Calculations on the Zr_Cu-N_i pair in Cu [Fm-3m] (108-site supercell, 1.99 Å apart, sharing 4 host neighbours, N beside 5 Cu) with r2SCAN (remark: not checked against measurements) yield a binding energy (positive for attraction) of 1.145 eV. With r²SCAN+rVV10, we obtain for one Mn atom on free-standing monolayer 1H-MoTe2 with two Te vacancies, one in each face and as close as they can be (remark: this method missed its lab check) an E_sheet + E_free atom − E_sheet+atom at the most stable site of 2.92 eV, a saddle-point energy for passing through, measured from the free-atom limit of -1.91 eV, a relative energy of the deepest site (zero: Mn atom in its bulk) of 0.53 eV, a transition-state energy for passing through the sheet, relative to bulk Mn of 1.54 eV, a ΔE at the most stable site, relative to an adatom on the defect-free sheet of -2.07 eV and an energy change from an adatom on the pristine sheet to the transition state for crossing the sheet of -1.06 eV. With PBEsol on rescaled r²SCAN geometries, we obtain for the Cu_Al-B_i pair in Al [Fm-3m] (108-site supercell, 3.59 Å apart, sharing 3 host neighbours, B beside 6 Al) (remark: not checked against measurements; takes r2SCAN's k-mesh correction, which is too large for this functional; may not be converged with the k-mesh) a binding energy (positive for attraction) of 0.059 eV. Calculations on one Pt atom on free-standing graphene with a four-atom hole (one C and its three neighbours) whose 6 rim atoms each carry one H with RPBE on r²SCAN+rVV10 geometries (remark: the same calculation in r2SCAN+rVV10 missed its lab check) yield an E_sheet + E_free atom − E_sheet+atom at the most stable site of 2.50 eV and a ΔE at the most stable site, relative to an adatom on the defect-free sheet of -1.41 eV. With r²SCAN+rVV10, we obtain for single Cu adatom on a free-standing pristine 1T-HfS2 monolayer (remark: this method missed its lab check) an E_sheet + E_free atom − E_sheet+atom at the most stable site of 2.89 eV and a relative energy of the deepest site (zero: Cu atom in its bulk) of 1.24 eV. Calculations on single Sc atom on a freestanding h-BN sheet, one layer thick, with one N atom removed with HSE06+rVV10 on r²SCAN+rVV10 geometries (remark: the same calculation in r2SCAN+rVV10 missed its lab check; a lower state that displaces an atom of the sheet isn't counted) yield an E_sheet + E_free atom − E_sheet+atom at the most stable site of 2.19 eV and a ΔE at the most stable site, relative to an adatom on the defect-free sheet of -1.90 eV. With HSE06+rVV10 on r²SCAN+rVV10 geometries, we obtain for one Na atom on a free-standing 1H-MoTe2 sheet with an O impurity on one Te site of the upper surface (remark: the same calculation in r2SCAN+rVV10 missed its lab check) an E_sheet + E_free atom − E_sheet+atom at the most stable site of 2.04 eV and a ΔE at the most stable site, relative to an adatom on the defect-free sheet of -0.87 eV. Calculations on one Mn atom on free-standing graphene with a divacancy whose 4 rim atoms are replaced by N with rev-vdW-DF2 on r²SCAN+rVV10 geometries (remark: the same calculation in r2SCAN+rVV10 missed its lab check) yield an E_sheet + E_free atom − E_sheet+atom at the most stable site of 6.65 eV and a ΔE at the most stable site, relative to an adatom on the defect-free sheet of -6.46 eV. With r²SCAN+rVV10, we obtain for one Pd atom on unsupported monolayer 1H-MoS2 with a 21.8° tilt boundary of pentagon-heptagon pairs, Mo-Mo bonded (remark: this method missed its lab check) an E_sheet + E_free atom − E_sheet+atom at the most stable site of 4.00 eV, a saddle-point energy for passing through, measured from the free-atom limit of -1.87 eV, a relative energy of the deepest site (zero: Pd atom in its bulk) of 0.43 eV, a transition-state energy for passing through the sheet, relative to bulk Pd of 2.57 eV, a ΔE at the most stable site, relative to an adatom on the defect-free sheet of -1.35 eV and an energy change from an adatom on the pristine sheet to the transition state for crossing the sheet of 0.78 eV. Calculations on single Pb atom on suspended graphene with a one-ring pore (six C atoms removed) and O substituted at its 6 rim sites with r²SCAN+rVV10 (remark: this method missed its lab check) yield an E_sheet + E_free atom − E_sheet+atom at the most stable site of 0.92 eV, a relative energy of the deepest site (zero: Pb atom in its bulk) of 2.18 eV and a ΔE at the most stable site, relative to an adatom on the defect-free sheet of -0.45 eV. With r²SCAN+rVV10, we obtain for one Bi atom on free-standing graphene with a four-atom hole (one C and its three neighbours) whose 6 rim atoms each carry one H (remark: this method missed its lab check; may not be converged) an E_sheet + E_free atom − E_sheet+atom at the most stable site of 0.31 eV, a saddle-point energy for passing through, measured from the free-atom limit of 1.11 eV, a relative energy of the deepest site (zero: Bi atom in its bulk) of 2.24 eV, a transition-state energy for passing through the sheet, relative to bulk Bi of 3.65 eV, a ΔE at the most stable site, relative to an adatom on the defect-free sheet of -0.13 eV and an energy change from an adatom on the pristine sheet to the transition state for crossing the sheet of 1.29 eV. With HSE06+rVV10 on r²SCAN+rVV10 geometries, we obtain for single Zn atom on suspended single-layer 1H-WSe2 with one V_Se in the top face (remark: the same calculation in r2SCAN+rVV10 missed its lab check) an E_sheet + E_free atom − E_sheet+atom at the most stable site of 1.06 eV, a saddle-point energy for passing through, measured from the free-atom limit of 3.28 eV, a ΔE at the most stable site, relative to an adatom on the defect-free sheet of -0.84 eV and an energy change from an adatom on the pristine sheet to the transition state for crossing the sheet of 3.49 eV. With HSE06+rVV10 on r²SCAN+rVV10 geometries, we obtain for one Au atom on a free-standing 1H-WS2 sheet with an O impurity on one S site of the upper surface (remark: the same calculation in r2SCAN+rVV10 missed its lab check) an E_sheet + E_free atom − E_sheet+atom at the most stable site of 0.73 eV, a saddle-point energy for passing through, measured from the free-atom limit of 5.78 eV, a ΔE at the most stable site, relative to an adatom on the defect-free sheet of 0.00 eV and an energy change from an adatom on the pristine sheet to the transition state for crossing the sheet of 6.51 eV. With rev-vdW-DF2 on r²SCAN+rVV10 geometries, we obtain for lone vanadium adatom on suspended monolayer graphene with a single C vacancy whose 3 bordering atoms are all nitrogen substitutionals (remark: the same calculation in r2SCAN+rVV10 missed its lab check) an E_sheet + E_free atom − E_sheet+atom at the most stable site of 6.08 eV, a saddle-point energy for passing through, measured from the free-atom limit of -3.81 eV, a ΔE at the most stable site, relative to an adatom on the defect-free sheet of -4.82 eV and an energy change from an adatom on the pristine sheet to the transition state for crossing the sheet of -2.54 eV. With rev-vdW-DF2 on r²SCAN+rVV10 geometries, we obtain for an W adatom on substrate-free graphene with a 5/7-ring tilt grain boundary of misorientation 21.8° (remark: the same calculation in r2SCAN+rVV10 missed its lab check) an E_sheet + E_free atom − E_sheet+atom at the most stable site of 1.40 eV, a saddle-point energy for passing through, measured from the free-atom limit of 1.03 eV, a ΔE at the most stable site, relative to an adatom on the defect-free sheet of -0.72 eV and an energy change from an adatom on the pristine sheet to the transition state for crossing the sheet of 1.71 eV. Calculations on Ga (single atom) / free-standing 1L h-BN with tetravacancy (1 N + 3 adjacent atoms missing) with rev-vdW-DF2 on r²SCAN+rVV10 geometries (remark: the same calculation in r2SCAN+rVV10 missed its lab check) yield an E_sheet + E_free atom − E_sheet+atom at the most stable site of 5.26 eV and a ΔE at the most stable site, relative to an adatom on the defect-free sheet of -4.95 eV. With HSE06+rVV10 on r²SCAN+rVV10 geometries, we obtain for one K atom on a free-standing 1H-MoTe2 sheet with an O impurity on one Te site of the upper surface (remark: the same calculation in r2SCAN+rVV10 missed its lab check) an E_sheet + E_free atom − E_sheet+atom at the most stable site of 2.53 eV, a saddle-point energy for passing through, measured from the free-atom limit of 2.47 eV, a ΔE at the most stable site, relative to an adatom on the defect-free sheet of -0.97 eV and an energy change from an adatom on the pristine sheet to the transition state for crossing the sheet of 4.04 eV. With rev-vdW-DF2, we obtain for one tantalum atom on an unsupported 1H-TaS2 monolayer with a pair of sulfur vacancies stacked directly above one another in the two faces (remark: the same calculation in r2SCAN+rVV10 missed its lab check) an E_sheet + E_free atom − E_sheet+atom at the most stable site of 7.48 eV, a saddle-point energy for passing through, measured from the free-atom limit of -5.40 eV, a relative energy of the deepest site (zero: Ta atom in its bulk) of 0.77 eV, a transition-state energy for passing through the sheet, relative to bulk Ta of 2.86 eV, a ΔE at the most stable site, relative to an adatom on the defect-free sheet of -0.14 eV and an energy change from an adatom on the pristine sheet to the transition state for crossing the sheet of 1.94 eV. Calculations on single Ir atom on a freestanding h-BN sheet, one layer thick, with one N atom removed with r²SCAN+rVV10 (remark: this method missed its lab check) yield an E_sheet + E_free atom − E_sheet+atom at the most stable site of 8.84 eV, a saddle-point energy for passing through, measured from the free-atom limit of -4.71 eV, a relative energy of the deepest site (zero: Ir atom in its bulk) of -1.25 eV, a transition-state energy for passing through the sheet, relative to bulk Ir of 2.87 eV, a ΔE at the most stable site, relative to an adatom on the defect-free sheet of -7.77 eV and an energy change from an adatom on the pristine sheet to the transition state for crossing the sheet of -3.65 eV. Calculations on one Pb atom on unsupported monolayer 1H-MoS2 with a 21.8° tilt boundary of pentagon-heptagon pairs, S-S bonded with rev-vdW-DF2 on r²SCAN+rVV10 geometries (remark: the same calculation in r2SCAN+rVV10 missed its lab check) yield an E_sheet + E_free atom − E_sheet+atom at the most stable site of 2.42 eV, a saddle-point energy for passing through, measured from the free-atom limit of 0.48 eV, a ΔE at the most stable site, relative to an adatom on the defect-free sheet of -1.25 eV and an energy change from an adatom on the pristine sheet to the transition state for crossing the sheet of 1.64 eV. Calculations on Ir single atom on pristine 1H-phase MoS2 monolayer, free-standing with r²SCAN+rVV10 (remark: this method missed its lab check) yield an E_sheet + E_free atom − E_sheet+atom at the most stable site of 3.20 eV, a saddle-point energy for passing through, measured from the free-atom limit of 0.00 eV, a relative energy of the deepest site (zero: Ir atom in its bulk) of 4.38 eV and a transition-state energy for passing through the sheet, relative to bulk Ir of 7.58 eV. Calculations on one K atom on suspended graphene with a tetravacancy of one C and its three nearest neighbours, mono-H-terminated at all 6 rim atoms with rev-vdW-DF2 on r²SCAN+rVV10 geometries (remark: the same calculation in r2SCAN+rVV10 missed its lab check) yield an E_sheet + E_free atom − E_sheet+atom at the most stable site of 1.83 eV, a saddle-point energy for passing through, measured from the free-atom limit of -0.46 eV, a ΔE at the most stable site, relative to an adatom on the defect-free sheet of -0.58 eV and an energy change from an adatom on the pristine sheet to the transition state for crossing the sheet of 0.79 eV. Calculations on Al on free-standing divacancy graphene with r²SCAN+rVV10 (remark: this method missed its lab check) yield an E_sheet + E_free atom − E_sheet+atom at the most stable site of 5.77 eV, a saddle-point energy for passing through, measured from the free-atom limit of -2.01 eV, a relative energy of the deepest site (zero: Al atom in its bulk) of -2.03 eV, a transition-state energy for passing through the sheet, relative to bulk Al of 1.73 eV, a ΔE at the most stable site, relative to an adatom on the defect-free sheet of -4.69 eV and an energy change from an adatom on the pristine sheet to the transition state for crossing the sheet of -0.93 eV. Calculations on one Ni atom on a free-standing 1H-MoSe2 sheet with an O impurity on one Se site of the upper surface with HSE06+rVV10 on r²SCAN+rVV10 geometries (remark: the same calculation in r2SCAN+rVV10 missed its lab check) yield an E_sheet + E_free atom − E_sheet+atom at the most stable site of 1.97 eV and a ΔE at the most stable site, relative to an adatom on the defect-free sheet of 0.01 eV. Calculations on one Pd atom on suspended single-layer 1H-MoSe2 with two adjacent Se2 double vacancies, each an empty column with RPBE on r²SCAN+rVV10 geometries (remark: the same calculation in r2SCAN+rVV10 missed its lab check) yield an E_sheet + E_free atom − E_sheet+atom at the most stable site of 2.71 eV, a saddle-point energy for passing through, measured from the free-atom limit of -2.38 eV, a ΔE at the most stable site, relative to an adatom on the defect-free sheet of -1.32 eV and an energy change from an adatom on the pristine sheet to the transition state for crossing the sheet of -0.99 eV. Calculations on W single atom on pristine 1H-phase MoSe2 monolayer, free-standing with HSE06+rVV10 on r²SCAN+rVV10 geometries (remark: the same calculation in r2SCAN+rVV10 missed its lab check; a lower state that displaces an atom of the sheet isn't counted) yield an E_sheet + E_free atom − E_sheet+atom at the most stable site of 3.05 eV. Calculations on one chromium atom on an unsupported GaS monolayer with one sulfur vacancy on the upper side with RPBE on r²SCAN+rVV10 geometries (remark: the same calculation in r2SCAN+rVV10 missed its lab check) yield an E_sheet + E_free atom − E_sheet+atom at the most stable site of 2.66 eV, a saddle-point energy for passing through, measured from the free-atom limit of 0.41 eV, a ΔE at the most stable site, relative to an adatom on the defect-free sheet of -2.15 eV and an energy change from an adatom on the pristine sheet to the transition state for crossing the sheet of 0.92 eV. With rev-vdW-DF2 on r²SCAN+rVV10 geometries, we obtain for one Fe atom on free-standing 1H-MoS2 single layer with one column of S (upper and lower) substituted by O (remark: the same calculation in r2SCAN+rVV10 missed its lab check; a site away from the opening is lower) an E_sheet + E_free atom − E_sheet+atom at the most stable site of 2.11 eV and a ΔE at the most stable site, relative to an adatom on the defect-free sheet of 0.18 eV. With RPBE-D3(0) on r²SCAN+rVV10 geometries, we obtain for one P atom on free-standing monolayer h-BN with a divacancy (remark: barely checked against measurements) a BE at the most stable site (vs. gas-phase atom, positive if bound) of 6.53 eV and an energy relative to an adatom on the pristine sheet (at its deepest site) of -6.39 eV. Calculations on one Cu atom on free-standing pristine monolayer 1H-WSe2, at 4% biaxial tension with r²SCAN+rVV10 (remark: this method missed its lab check) yield an E_sheet + E_free atom − E_sheet+atom at the most stable site of 1.58 eV, a saddle-point energy for passing through, measured from the free-atom limit of -0.60 eV, a relative energy of the deepest site (zero: Cu atom in its bulk) of 2.56 eV and a transition-state energy for passing through the sheet, relative to bulk Cu of 3.54 eV. With PBEsol on rescaled r²SCAN geometries, we obtain for the H-O pair, with H interstitial and O substituting off-center for Ir, in Ir [Fm-3m] (108-site supercell, 4.22 Å apart, sharing no host neighbours, H beside 6 Ir, O beside 3 Ir) (remark: not checked against measurements; may include binding to the vacancy beside O) a binding energy (positive for attraction) of 0.076 eV. With HSE06+rVV10 on r²SCAN+rVV10 geometries, we obtain for single Pt atom on freestanding pristine monolayer GaS (remark: the same calculation in r2SCAN+rVV10 missed its lab check) an E_sheet + E_free atom − E_sheet+atom at the most stable site of 5.06 eV and a saddle-point energy for passing through, measured from the free-atom limit of -2.38 eV.